SiCl3 on Si-terminated Mo3Si(110) with 8.9 C atoms per nm² preadsorbed, surface cell area 1.35 nm² by rev-vdW-DF2 (remark: this method missed its lab check on clean surfaces; the surface itself rearranges; an adsorbed state may be short-lived; may include a further rebuilding of the surface) => ΔE_form with HCl, SiH4 and H2 gases as the energy reference -3.40 eV, weakening of adsorption relative to the clean surface (positive if weaker) 0.33 eV
IrF adsorbed on Si-terminated IrSi(011) (axes b < a < c) precovered with 5.1 F per nm², 1.57 nm² cell by r²SCAN+rVV10//rev-vdW-DF2 (remark: the same calculation in rev-vdW-DF2 missed its lab check on clean surfaces; the surface itself rearranges) => formation energy (reference species: Ir(s), HF(g), H2(g)) 1.06 eV, weakening of adsorption relative to the clean surface (positive if weaker) 0.38 eV
Si monovacancy near the interface between SiO2 and Si(111), in Si, 4.7 Å from interface 2, site coordinated by 4 Si, EF at the Si VBM, chemical potential referenced to Si by DFT (r2SCAN) (remark: one site in one model; not checked against measurements) => formation energy (q = +1) 3.69 eV, formation energy (q = 0) 3.47 eV, formation energy (q = -1) 4.11 eV, formation energy (q = -2) 5.24 eV
AlH(CH3)2I adsorbed on Al/Cu-terminated η2-CuAl(001) (axes b < c < a) by r²SCAN+rVV10//rev-vdW-DF2 (remark: the same calculation in rev-vdW-DF2 missed its lab check) => E_f (vs. Al(s), CH4(g), HI(g), H2(g)) -1.69 eV
amorphous indium gallium zinc oxide (In:Ga:Zn = 4:2:3 in atomic ratio) with interstitial oxygen, at a site where it rests at charge 0 as a peroxide ion, with O bonded to In at 2.14 Å, In at 2.25 Å, In at 2.34 Å, and O bonded to In at 2.15 Å, Fermi level at the conduction band minimum, against ½O2 by HSE06 (relaxed in HSE06) (remark: a learned potential made the glass; not checked against measurements, and a related check on crystals missed; one site in one model; includes a lasting rearrangement of the glass) => defect formation energy, q = -2 -0.39 eV
In replacing Al near the interface of an amorphous Al2O3 layer on amorphous In3GaZn2O8, 1.0 Å into the amorphous Al2O3 from interface 2, at a site bonded to 5 O, Fermi level at the VBM of amorphous In3GaZn2O8, against tetragonal In and fcc Al by DFT (r2SCAN) (remark: one site in one model; not checked against measurements) => formation energy (q = 0) 3.11 eV
a Si vacancy near the interface of HfO2/SiO2 on Si(110), 0.6 Å into the Si from interface 4, the lower (110) face of Si against SiO2, at a site bonded to 1 O + 3 Si, Fermi level at the VBM of Si, against Si by hybrid DFT (HSE06) (remark: one site in one model; the defect moves or rebonds away from this site; includes a wider rearrangement of the stack; not converged with the cell's size; not checked against measurements) => formation energy (q = -2) 5.62 eV
CHOH adsorbed on the (10-15) face of ruthenium already covered with 1.8 cyclopentadienyl ligands per square nanometer, surface cell area 1.69 nm² by rev-vdW-DF2 (remark: this method missed its lab check on clean surfaces) => ΔE_form with CH4, H2O and H2 gases as the energy reference 0.79 eV
CH3CHOH adsorbed on Mo(110) precovered with 4.5 N(CH3)2 per nm², 1.12 nm² cell by optB88-vdW//rev-vdW-DF2 (remark: the same calculation in rev-vdW-DF2 missed its lab check on clean surfaces; the layer rearranges into a higher form than its reference, and a lower one may exist) => ΔE_form with CH4, H2O and H2 gases as the energy reference 1.73 eV, weakening of adsorption relative to the clean surface (positive if weaker) 0.76 eV
vacant O site in amorphous Ga–Sn oxide (Ga:Sn = 1:1), site-averaged, Fermi level at the conduction band minimum (n-type limit), ½O2 reference by hybrid DFT (HSE06) (remark: a learned potential made the glass; not checked against measurements) => defect formation energy, q = +2 3.05 eV
interstitial O in amorphous InGaZnO4, at a site where it rests at charge 0 as a peroxide ion, with O bonded to Ga at 1.94 Å, Ga at 2.32 Å, and O bonded to Ga at 1.89 Å, Zn at 2.27 Å, Zn at 2.36 Å, Fermi level at the conduction band minimum, against ½O2 by HSE06 (relaxed in HSE06) (remark: a learned potential made the glass; not checked against measurements, and a related check on crystals missed; one site in one model) => defect formation energy, q = -2 -1.30 eV
H at an interstitial site in amorphous In-Sb oxide (In:Sb = 5:1 at. ratio), site-averaged, Fermi level at the conduction band minimum (n-type limit), ½H2 reference by HISS (remark: a learned potential made the glass; not checked against measurements) => defect formation energy, q = +1 -0.92 eV, E_f (q = -1, hydride only at q = -1) 1.26 eV
CHCHCH on Rh(100) by r²SCAN+rVV10//rev-vdW-DF2 (remark: the same calculation in rev-vdW-DF2 missed its lab check) => E_f (vs. CH4(g), H2(g)) 2.35 eV
interstitial H near the Al2O3/In0.5Ga0.5As(110) interface, 8.0 Å into the In0.5Ga0.5As from interface 2, the lower (110) face of In0.5Ga0.5As against Al2O3, bonded to 1 As at charge +1, bonded to 1 Ga at charge -1, Fermi level at the VBM of In0.5Ga0.5As, against H2 molecules by hybrid DFT (HSE06) (remark: one site in one model; not checked against measurements) => formation energy (q = 0) 1.74 eV
interstitial O near the SiO2/GaN(1-100) interface, 0.6 Å into the amorphous SiO2 from interface 1, bonded to 2 Si at charge 0, Fermi level at the VBM of GaN, against O2 molecules by HISS (remark: one site in one model; the defect moves or rebonds away from this site; not checked against measurements) => formation energy (q = 0) -1.71 eV
Cl at an interstitial site in amorphous In-Zn oxide (In:Zn = 1:3 at. ratio), at a site where it rests at charge -1 as a chloride ion, with Cl bonded to Zn at 2.36 Å, Zn at 2.67 Å, Zn at 2.71 Å, Zn at 2.77 Å, Fermi level at the conduction band minimum, against ½Cl2 by HISS (remark: a learned potential made the glass; not checked against measurements; one site in one model; a lower form exists; includes a lasting rearrangement of the glass) => defect formation energy, q = -1 -0.86 eV
O-vacancy defect near the interface between HfO2 and Ge(001), 2.3 Å into the amorphous HfO2 from interface 2, the lower (001) face of Ge against HfO2, at a site bonded to 3 Hf, Fermi level at the VBM of Ge, against O2 molecules by HISS (remark: one site in one model; a lower structure may be missing; not checked against measurements) => formation energy (q = +2) 1.25 eV
interstitial O in amorphous In-Ga-Zn oxide (In:Ga:Zn = 1:2:1), at a site where it rests at charge 0 as a peroxide ion, with O bonded to Zn at 2.03 Å, In at 2.17 Å, and O bonded to In at 2.18 Å, In at 2.25 Å, In at 2.52 Å, Fermi level at the conduction band minimum, against ½O2 by hybrid DFT (HSE06) (remark: a learned potential made the glass; not checked against measurements, and a related check on crystals missed; one site in one model; a lower form exists) => defect formation energy, q = -2 -2.16 eV
interstitial O near the interface of SiO2 on Si3N4, 3.0 Å into the amorphous SiO2 from interface 1, bonded to 2 Si at charge 0, bonded to 2 Si at charge -2, Fermi level at the VBM of amorphous Si3N4, against O2 molecules by hybrid DFT (HSE06) (remark: one site in one model; not converged with the cell's size; not checked against measurements) => formation energy (q = -2) 4.40 eV
atomic Ni adsorbed on Ni-terminated δ-Ni2Si(100) (axes b < a < c) precovered with 15.3 Si per nm², 1.05 nm² cell by optB88-vdW//rev-vdW-DF2 (remark: the same calculation in rev-vdW-DF2 missed its lab check on clean surfaces) => formation energy against Ni(s) -0.33 eV, weakening of adsorption relative to the clean surface (positive if weaker) -0.35 eV
Ru/Si-terminated CsCl-type RuSi(110) precovered with 14.4 Si per nm², with SiHI2 adsorbed, surface cell area 0.97 nm² by optB88-vdW//rev-vdW-DF2 (remark: the same calculation in rev-vdW-DF2 missed its lab check on clean surfaces) => ΔE_form with HI, SiH4 and H2 gases as the energy reference -2.44 eV, weakening of adsorption relative to the clean surface (positive if weaker) 1.00 eV
an In vacancy near the interface of Al2O3 on In-terminated InP(001), 1.2 Å into the InP from interface 1, the upper cation-terminated (001) face of InP against Al2O3, at a site bonded to 2 O + 2 P, Fermi level at the VBM of InP, against tetragonal In by HISS (remark: one site in one model; a hybrid's energy for a metal is a doubtful reference; not checked against measurements) => formation energy (q = -1) 4.00 eV, formation energy (q = -2) 5.78 eV, formation energy (q = -3) 7.70 eV
C on Si's site near the interface of nitrided SiO2 on the polar faces of 4H-SiC, 2.7 Å into the amorphous SiO2 from interface 2, the C face, (000-1), of 4H-SiC against nitrided SiO2, at a site bonded to 4 O, Fermi level at the VBM of 4H-SiC, against graphite and Si by HISS (remark: one site in one model; not checked against measurements) => formation energy (q = 0) 7.18 eV
H_i defect near the interface of the h-BN/monolayer WSe2 heterostack, 0.5 Å into the monolayer WSe2 from interface 2, bonded to 1 N at charge +1, bonded to 1 B at charge -1, Fermi level at the VBM of monolayer WSe2, against H2 molecules by HSE06+D3(BJ) (remark: one site in one model; includes a wider rearrangement of the stack; not checked against measurements) => formation energy (q = 0) 1.97 eV